DFT results

LDA gives the (001) surface of Cs3HF2 (Immm) (19.2 Å film) (remark: doubtful) a calculated band gap of 2.7 eV.
optB88-vdW gives WMoN2 (P3m1, no. 156) (biaxially strained by +1% in the (0001) plane) a density of states N(E) averaged over approximately EF ± 0.4 eV of 0.587 states/eV per atom.